DFT results

one germanium atom incorporated on the aluminum sublattice in the outermost plane of the aluminum-terminated (100) face of RuAl; RPBE on rescaled rev-vdW-DF2 geometries (remark: the same calculation in rev-vdW-DF2 missed its lab check on pure metals); substitution energy (Ge taken from solid Ge, Al returned to solid Al): 0.55 eV; segregation energy (from the like site 5.8 Å deep, negative if this site is favored): -0.01 eV
clean W(110), bis(tert-butylimido)bis(dimethylamido)molybdenum adsorbed on a full inhibitor layer of acetic acid (bound by AcOH → C2H3O2* + ½ H2; 7.4 per nm²), supercell area of 1.48 nm²; r2SCAN+rVV10; shortest distance from the molecule's H to an inhibitor's H: 2.27 Å; height of the precursor's Mo above the undisturbed layer's top heavy atom: 4.7 Å; net Bader charge of the adsorbed molecule: 0.01 e
amorphous InGaZnO4, O atom (bonded to 2 Ga and 1 Zn; 2.96 Å from the defect) at an O vacancy (charge 0; the missing O was bonded to 1 In, 1 Ga and 1 Zn; nearest metals In at 1.6 Å, Ga at 1.7 Å, Zn at 2.2 Å, Zn at 3.0 Å and Ga at 3.6 Å); HSE06 on r2SCAN geometries (remark: such values missed their lab check; a learned potential made the glass); quadrupole coupling C_Q of ¹⁷O: 4.78 MHz
reaction MoH2Cp2* → MoH2(cyclo[CCHCHCHCH])(Cp)* + H* on Mo(110) precovered with 1.1 (Cp) per nm², A = 1.75 nm²; optB88-vdW//rev-vdW-DF2 (remark: the same calculation in rev-vdW-DF2 missed its lab check on clean surfaces' barriers; it may split as it lands); activation barrier from the adsorbed reactant: 1.00 eV
gas-phase EI fragmentation pathway HfF4(PH3) + e⁻ → [HfF4]⁺ + PH3 + 2e⁻; ωB97M-V//ωB97X-D3(BJ) (remark: not checked against measurements); thermochemical threshold energy at 0 K: 14.43 eV
gas-phase reaction ZrCp2Cl2 + HF → ZrCpFCl2 + CpH; r2SCAN-D4//PBE0-D3(BJ) (remark: not checked against measurements; the barrier from the reactants' complex may be much higher); activation enthalpy at 298 K (one step, from separated reactants): 61.3 kJ/mol
amorphous Si3N4 surface with 4.3 NH2 nm⁻² and 4.3 NH nm⁻², reaction [C4H10O3Si]H* + Ru(EtCp)2 → [C4H10O3Si]Ru(EtCp)* + EtCpH (Ru(EtCp)2 = bis(ethylcyclopentadienyl)ruthenium) at a full inhibitor layer of butyltrihydroxysilane (bound by Si(nBu)(OH)3 + NH2* → SiC4H11O3* + NH3; 3.4 per nm²), less one molecule per cell,, 1.16 nm² supercell, gas pressure 10 Pa; transition-state theory on r2SCAN+rVV10 (remark: not checked against measurements; its edge-sharing tetrahedra may be unusually reactive; one patch of a glass that a learned potential made; the reference layer relaxed to a lower form; the slab has a lower form; with estimated vibrations); Arrhenius activation energy of the reaction from the adsorbed state (250 °C): 2.14 eV; log10 of the prefactor of the reaction from the adsorbed state in s⁻¹ (250 °C): 12.9; log10 of the rate constant of the reaction from the adsorbed state in s⁻¹ (250 °C): -7.7; log10 of the reverse rate constant in s⁻¹ (250 °C): 4.6; Arrhenius activation energy of desorption of the gaseous product (250 °C): 1.79 eV; log10 of the prefactor of desorption of the gaseous product in s⁻¹ (250 °C): 18.4
2×1 reconstruction of Si(100) with one H at each end of every dimer, ordered monolayer of the alkyne C10H18 (Si-H* + R-C≡CH → Si-CH=CHR*, R = octyl), 3.38 molecules per square nanometre, with 2 in the computational cell; BEEF-vdW on rev-vdW-DF2 geometries (remark: not checked against measurements); reaction energy per molecule (from the uncoated surface and the gas, negative if favourable): -2.37 eV
4H-SiC [P63mc], interstitial Mg; r2SCAN; Bader charge of the Mg atom (defect charge +2): 1.65 e
(Y_Zr, V_O) defect pair at the 180° domain wall parallel to (100) in the polar orthorhombic Pca2₁ phase of ZrO2, defect complex of charge +1 at (0, 0, 0) and (0.25, -0.25, 0.25) in the paraelectric parent cell, 3-coordinated O site, one per 51 Å² of wall, tetragonal pattern unreversed, polar layers unshifted, oxygen staying within its cation tetrahedron as the wall advances; r2SCAN on r2SCAN+rVV10 geometries (remark: not checked against measurements; the defect changes its form as the wall passes; a layer can be half reversed, so the wall's places are only nominal; the wall slides freely from some places; the fixed cell favours places midway through a step; depends on the cell's width; uncorrected for its images' field, which can attract the wall); highest overall climb for the wall to pass the defect (easier direction): 0.659 eV; highest overall climb for the wall to pass the defect (harder direction): 0.728 eV
theta-Al2O3, Ge(i) diffusion, path: the lowest for long-range travel along one line, charge 0; r2SCAN (remark: not checked against measurements); migration barrier at a hydrostatic volume change of -1.5%: 0.372 eV; migration barrier at a hydrostatic volume change of +1.5%: 0.425 eV; migration barrier at -2% biaxial strain in the (001) plane: 0.425 eV; migration barrier at +2% biaxial strain in the (001) plane: 0.314 eV; migration barrier at -1% strain under uniaxial stress along [100]: 0.440 eV; migration barrier at +1% strain under uniaxial stress along [100]: 0.355 eV
interstitial N at the coincidence interface of B20 CoSi(001) with Ti(0001), A = 1.15 nm² per solute, coincidence lattice of 6:15 surface meshes, azimuthal rotation 0°, Ti strained by 3.4% and -0.5%; r2SCAN (remark: not checked against measurements; an idealized interface, with no sites tried inside the Ti; the partner has distorted; the host has moments that may be an artifact; the interface was relaxed in a higher electronic state); segregation energy from an interstitial site in bulk CoSi (negative if bound) (most stable site): -5.69 eV
FeB-type HfSi; optB88-vdW//rev-vdW-DF2; harmonic enthalpy of formation at 298 K: -0.726 eV/atom
Y-doped rutile TiO2 with 2 Y replacing Ti and 1 O vacancy per 8 formula units, most stable arrangement found, (110)-oriented film, -2% in-plane biaxial strain, P1 symmetry, axes of the ideal rutile cell, a ≤ b, monodomain, clamped-cell response at 0 K; LDA (remark: the same calculation in r2SCAN+rVV10 missed its lab check; for one orientation of the dopants; the cell is polar, so this may be a frozen ferroelectric's response; r2SCAN+rVV10 missed a lab check of how strain shifts anatase's soft mode; undoped rutile TiO2 comes out much too soft); polarization induced by 1 MV/cm (normal to the film, in the softer sense): 1.29 μC/cm²; energy density stored at 1 MV/cm (normal to the film, in the softer sense): 0.65 J/cm³
I2 on Si-terminated RhSi(011) in the MnP structure, indexed with b < a < c; detailed balance with unit sticking on RPBE//rev-vdW-DF2 (remark: the same calculation in rev-vdW-DF2 missed its lab check on binding energies; some starts fell apart, so it may be short-lived); log10 of the desorption rate constant in s⁻¹ (200 °C): 9.6; log10 of the desorption rate constant in s⁻¹ (300 °C): 10.6; log10 of the desorption rate constant in s⁻¹ (400 °C): 11.2
t-phase ZrO2 (space group P42/nmc) with 3.12 cation% Gd and 3.12 cation% Nb, no applied stress, one SQS realization with cell contents Zr30GdNbO64; LDA (remark: the same calculation in r2SCAN+rVV10 missed its lab check); energy relative to the polar Pca21 phase: 4.8 meV per formula unit